DFT results

HISS predicts that interstitial H near the interface of orthorhombic Hf0.5Zr0.5O2(100) on amorphous SiO2 (6.4 Å into the amorphous SiO2 from interface 1, bonded to 1 O at charge +1, bonded to 1 Si at charge -1) (remark: one site in one model; shallow levels aren't counted; its depth differs with its charge) has a stable charge state (E<sub>F</sub> at VBM of orthorhombic Hf<sub>0.5</sub>Zr<sub>0.5</sub>O<sub>2</sub>) of 1 e and an equilibrium defect charge state for E<sub>F</sub> at the orthorhombic Hf<sub>0.5</sub>Zr<sub>0.5</sub>O<sub>2</sub> CBM of -1 e.
HSE06 hybrid DFT predicts that an O atom in an interstitial position near the boundary between orthorhombic Hf<sub>0.5</sub>Zr<sub>0.5</sub>O<sub>2</sub>(100) and amorphous Al<sub>2</sub>O<sub>3</sub> (4.1 Å from interface 1 in a-Al<sub>2</sub>O<sub>3</sub>, bonded to 3 Al for q = 0 and to 3 Al for q = -2) (remark: one site in one model; shallow levels aren't counted; the defect moves or rebonds away from this site) has a stable charge state (E<sub>F</sub> at VBM of orthorhombic Hf<sub>0.5</sub>Zr<sub>0.5</sub>O<sub>2</sub>) of 0.00 e and an equilibrium defect charge state for E<sub>F</sub> at the orthorhombic Hf<sub>0.5</sub>Zr<sub>0.5</sub>O<sub>2</sub> CBM of -2 e.